First-principles data

When Li7Mg8Zn18Ga7O40 [P1] is calculated with r2SCAN meta-GGA, the E_f is -2.08 eV/atom.